First-principles data

DFT (r2SCAN) gives Ca₂Pd₆Sn in C2/m a shear modulus of 33.2 GPa, a Young's modulus of 90.3 GPa, a Poisson ratio of 0.36, a density of 8.10 g/cm³, a hydrostatic bulk modulus of 106 GPa and a universal anisotropy index of 0.58.